Simulation summary

formula; system; functional; remark; log10 k_fwd (k_fwd in s⁻¹, adsorbed reactant) at 250 °C
methylated a-SiO2 representing SiOCH, with surface densities of 2.8 nm⁻² for Si-CH3 and 1.4 nm⁻² for OH; "reaction O-H* + Ru(dmbd)(CO)3 → O-Ru(CO)3(dmbd·H)* (Ru(dmbd)(CO)3 = tricarbonyl(2,3-dimethylbutadiene)ruthenium) at a full inhibitor layer of (dimethylamino)trimethylsilane (bound by SiMe3(NMe2) + H* → SiC3H9* + C2H7N; 0.7 per nm²), supercell area 1.45 nm², p_gas = 10 Pa"; transition-state theory on ωB97M-V//r²SCAN+rVV10; "not checked against measurements; an unconfirmed saddle; one patch of a glass that a learned potential made; the slab may have a lower form; with estimated vibrations"; -6.5
a-HfO2 slab with 6.7 surface OH per nm²; "reaction iPrOH → OiPr* + H* (by O-H scission; iPrOH = isopropanol), supercell area 1.19 nm², p_gas = 10 Pa"; transition-state theory on HSE06-D3(BJ)//r²SCAN+rVV10; "r2SCAN+rVV10 missed its lab check on sticking probabilities; one patch of a glass that a learned potential made; with estimated vibrations"; 8.0